When the band of the O-H stretch of hydrogen-bonded OH bonded to Si (one mode per cell) at the reacting site before the step O-MoCl4* + H2O → O-MoCl3(OH)* + HCl (earlier: MoCl5 binds at O-H and loses Cl as HCl) on α-cristobalite SiO2(101) with 4.9 single silanols per nm² (1.6 nm² cell) is calculated with r2SCAN+rVV10, the mean length of the stretching bonds is 0.969 Å, the Cartesian force constant between the bond's two atoms (along the bond) is 45.4 eV/Å² and the hydrogen-bond length from H to Cl is 2.28 Å.